Calculated properties

HISS predicts that vanadium substituting for titanium in orthorhombic F5OTi2 [#44] (on 1 of 8 sublattice sites) (remark: doubtful: the cells may differ in a second way, such as a distortion that only some of them made, so their differences needn't come from the stated change) has a maximum local spin moment of 1.641 μ_B.

r²SCAN+rVV10 predicts that trigonal Br6CsMnY [#149] has a maximum local spin moment of 4.609 μ_B.

HSE06 predicts that Re substituting for Mg in Mg2PN3 [Cmc21] (1 in 16) (remark: doubtful: two programs disagree under PBEsol) has a maximum local spin moment of 1.550 μ_B.

r2SCAN predicts that rhombohedral Cr3GaMn2S8 [#166] has a maximum local spin moment of 4.194 μ_B.

PBEsol predicts that a (10-10)-oriented surface of hexagonal CGaMnTi [#186] (12.8 Å thick layer) (remark: doubtful) has a maximum local spin moment of 2.372 μ_B.

r²SCAN+D3(BJ) gives Hf2VSnS8 [P2/m] a maximum local spin moment of 1.092 μ_B.

HSE06 predicts that tetragonal Ni3O4 [#141] (remark: doubtful) has a maximum local spin moment of 1.888 μ_B.

HSE06 gives hexagonal Br3Ce [#176] a maximum local spin moment of 0.982 μ_B.

PBEsol predicts that the (001) surface of NaRuBi2O6 [P21/c] (16.0 Å film) (remark: not the ground state) has a maximum local spin moment of 1.424 μ_B.

r²SCAN+D3(BJ)-ATM gives a (001)-oriented surface of tetragonal FOV [#92] (6.1 Å thick layer) a maximum local spin moment of 1.747 μ_B.

PBEsol gives a (0001)-oriented surface of rhombohedral Co3Mn [#166] (9.9 Å thick layer) (remark: doubtful: the cells may be in different spin or electronic states, so their differences needn't come from the stated change) a maximum local spin moment of 2.403 μ_B.

PBEsol predicts that RbVBr3 [P63/mmc] has a maximum local spin moment of 2.476 μ_B. When RbVBr3 (P63/mmc) is measured, the ordered moment is 1.53 μB (for V, neutron diffraction).